Calculated properties

Within r2SCAN, HfO2: the (−111) surface of monoclinic HfO2 with 1 O and 4 H added, structure e0470d is found to have an energy from the start of -3.06 eV.
Within PBEsol, Si: the Si(001) surface with 1 N, 2 O and 2 H added, structure b22044 is found to have an energy from the start of -0.98 eV.
Within r2SCAN, SiC: 4H-SiC with 3 H added and 1 Si removed, in charge state +1, structure 67870a is found to have an energy from the start of -2.61 eV.